First-principles data

CrFePd8Au2 in Fmmm
functional: r2SCAN
remark: not the ground state
V/N: 15 Å3/atom

Pb4CdSTe4 in R-3m, +2% uniaxial strain along [1-100]
functional: PBEsol
V/N: 31 Å3/atom

scandium zinc carbide (Sc3ZnC) in #221
functional: HSE06
V/N: 18 Å3/atom

NiAu4Ag in P4/mmm
functional: LDA
V/N: 16 Å3/atom

ordered In0.5Ga0.5Te in #123, external pressure of 6 GPa
functional: r2SCAN
V/N: 25 Å3/atom

alpha-hafnium nitride chloride
functional: rev-vdW-DF2
remark: doubtful: two programs disagree under rev-vdW-DF2
V/N: 19 Å3/atom

GaSn3C3N in #6
functional: PET-OMat-S (machine-learned potential)
V/N: 15 Å3/atom

Ba5Sb2P2 in Cc
functional: r2SCAN
V/N: 37 Å3/atom

Mg-Y-Cu-Zn compound MgYCuZn in #216
functional: HSE06
V/N: 19 Å3/atom

scandium zinc aluminum oxide (ScZn3AlO6) in #160
functional: PBEsol
V/N: 11 Å3/atom

silver indium iodide (AgInI4) in #82
functional: HSE06
V/N: 46 Å3/atom

ordered CaSe0.5Te0.5 in #160
functional: PET-MAD-S 1.6+D3(BJ) (machine-learned potential)
V/N: 39 Å3/atom

Ta-V compound Ta2V in #129
functional: r2SCAN
V/N: 17 Å3/atom

Ru-Rh-Al compound Ru3Rh2Al5 in #10
functional: AM05
V/N: 13 Å3/atom

Pb4Se2STe in #6
functional: PET-OMat-S (machine-learned potential)
V/N: 38 Å3/atom

MgZn4S3Te2 in #44, ε_[100] = -2%, uniaxial
functional: PBEsol
V/N: 23 Å3/atom

potassium yttrium oxide (KYO2) in #194
functional: SevenNet-0 (machine-learned potential)
V/N: 17 Å3/atom

In4GaP2Sb3 in #160, under biaxial strain of +2.4% in the (0001) plane
functional: PBE0-1/3
V/N: 31 Å3/atom

Rb4SnPbAs4 in I222
functional: PBEsol
V/N: 37 Å3/atom

TlMgAlCl6 in P312
functional: r2SCAN
V/N: 27 Å3/atom

Y2Ni8SnGe in Immm
functional: mBEEF
V/N: 14 Å3/atom

Sc-Ti-V-Ni compound Sc4TiVNi6 in #12, external pressure of 10 GPa
functional: r2SCAN
V/N: 14 Å3/atom

zirconium titanium niobium nitride (Zr2TiNbN4) in #139
functional: SevenNet-0 (machine-learned potential)
V/N: 11 Å3/atom

ordered CdSe0.125Te0.875 in #111
functional: PET-MAD-S 1.6 (machine-learned potential)
V/N: 34 Å3/atom